SevenNet-0 (machine-learned potential) predicts that MgZn₃S₂Se₂ (P3m1) (+3% uniaxial strain along [1-100]) has an energy relative to the unstrained cell of 4.000 meV/atom and a uniaxial stress, positive in tension of 1.892 GPa.
PBEsol predicts that WMoSi₄ (P2) (-1.6% biaxial strain in the (001) plane) has an energy relative to the unstrained cell of 11.72 meV/atom and a mean in-plane stress, positive in tension of -8.937 GPa.
PET-MAD-S 1.6+D3(BJ) (machine-learned potential) gives BiIr2NbS8 (Pmn21) (-2% biaxial strain in the (001) plane) an energy relative to the unstrained cell of 8.286 meV/atom and a mean in-plane stress, positive in tension of -3.337 GPa.
MACE-MPA-0 (machine-learned potential) gives valentinite (Sb₂O₃) (+4.5% biaxial strain in the (001) plane, other dimensions held) an energy relative to the unstrained cell of 11.30 meV/atom and a mean in-plane stress, positive in tension of 1.814 GPa.